Calculated properties

With r2SCAN+rVV10, we obtain for Pd at the Si position (Pd$_{Si}$) in β-cristobalite SiO$_{2}$ (space group I-42d, no. 122) (sublattice concentration 1/16) a substitution energy of 11.44 eV.

With DFT-r2SCAN, we obtain for Au substituting for Ni in Mg2Ni3B (space group R-3m) (1 in 12) a substitution energy of 0.24 eV.

Calculations on Li at the Pd position (Li$_{Pd}$) (site 1 of 5) in Pd$_{7}$Ag$_{5}$ (space group Pmm2, no. 25) (sublattice concentration 1/21) with optPBE-vdW (remark: doubtful: it includes the strain energy of another functional's geometry) yield a substitution energy of -0.91 eV.

Calculations on Ga at the Al position (Ga$_{Al}$) (next to 11 Al, 2 Cu, 1 Ir and 1 Ru) in RuIrCu$_{2}$Al$_{8}$ (space group C222, no. 21) (sublattice concentration 1/24) with DFT-PBEsol yield a substitution energy of 0.24 eV.

Calculations on Cl at the O position (Cl$_{O}$) (4-fold site) in MgCuVO$_{4}$ (space group Cmcm, no. 63) (sublattice concentration 1/16) with DFT-HSE06 yield a substitution energy of 2.34 eV.

With DFT-r2SCAN, we obtain for Fe at the Ta position (Fe$_{Ta}$) in A15 Ta$_{3}$Au (sublattice concentration 1/24) a substitution energy of 0.50 eV.

Calculations on Hg substituting for In in Ti2MnIn (space group P4/mmm) (1 in 8) with r2SCAN+SOC (remark: doubtful: it includes the strain energy of another functional's geometry) yield a substitution energy of 0.07 eV.

With DFT-PBEsol, we obtain for Ca substituting for La in LaSbP2 (space group Cm) (1 in 9) a substitution energy of 1.39 eV.